Computed values

Compound  Space group  experiment  Theory  Remark  Calculated band gap E_g [eV]
Pb2ZrGeO6  R3m  -  HSE06  -  3.88
monoclinic Dy6UO12  P21/c, monoclinic  -  HSE06  4f levels left out  3.38
orthorhombic BaCdGeS4  Fdd2, orthorhombic  band gap 2.58 eV (orthorhombic)  r2SCAN+rVV10  -  3.04
cubic Sc3Al5O12  Ia-3d, cubic  -  an optimally tuned hybrid  -  7.12